r²SCAN run on NbCaN2 [R-3m, no. 166] finished: energy of formation = -1.37 eV per atom
r²SCAN run on W2AlO6 [P4_2/mnm, no. 136] finished: energy of formation = -2.48 eV per atom
r²SCAN run on Ti6SiN4 [Cmcm, no. 63] finished: energy of formation = -1.62 eV per atom
r2SCAN+U run on manganese difluoride (MnF2) [Pca2_1, no. 29] finished: energy of formation = -2.95 eV per atom [measured: MnF2 (P42/mnm): formation enthalpy = -189 kcal/mol (single crystal, 298 K)]
r2SCAN+rVV10 run on Te3Se [C2] finished: energy of formation = -0.01 eV per atom
r²SCAN run on iron trialuminide (FeAl3) [P4_2/mnm, no. 136] finished: energy of formation = -0.21 eV per atom [measured: FeAl3 (C2/m): formation enthalpy = -112.1 kJ/mol, or -0.29054 eV/atom (298 K)]
OFR2 run on OsMn2N [P-6m2, no. 187] finished: energy of formation = -0.33 eV per atom
r2SCAN+rVV10 run on PbSrS2 [P4/mmm, no. 123] finished: energy of formation = -1.59 eV per atom